## monoclinic HfO2 (P21/c), Sn on Hf's site next to interstitial Li, net spin 1 μB at charge 0 and 0 μB at charge -1, in a metastable form at charge 0
r²SCAN results
remark: one charge is never the lowest (negative U)
ΔQ in the one-dimensional configuration coordinate diagram (0/-1): 2.07 amu^½ Å
max. atomic displacement, 0/-1: 0.20 Å

## hydroxylated (101) face of α-cristobalite SiO2 with 4.9 OH nm⁻² present as single silanols, band of the skeletal bend at N bonded to two C and Hf (mixed with the Hf-N stretch of N bonded to two C and Hf; rock of CH3 bonded to N; one mode per cell) at the reacting site after the step O-H* + HfCp(NMe2)3 → O-Hf(NMe2)3* + CpH, cell covering 1.6 square nanometres
rev-vdW-DF2 results
remark: not checked against measurements; the product may have lower forms
IR intensity per cell from the dynamic dipole normal to the surface: 0.1 km/mol